crystal; symmetry; case; method; result
NbW9; P4/mmm; partner: Zn(0001); r2SCAN+rVV10; "work of adhesion to Zn(0001) by r2SCAN+rVV10 3.35 J/m²; wetting ratio with Zn(0001) by r2SCAN+rVV10 2.81; energy of the interface with Zn(0001) by r2SCAN+rVV10 1.04 J/m²"
Nb6Ga3N2; P63/mcm; partner: Zn(0001), face: (0 0 1); r2SCAN+rVV10; "work of adhesion to Zn(0001) by r2SCAN+rVV10 3.50 J/m²; wetting ratio with Zn(0001) by r2SCAN+rVV10 2.94"
cubic Ga8As7N; No. 216; -; r2SCAN+rVV10; work of adhesion to Zn(0001) by r2SCAN+rVV10 1.01 J/m²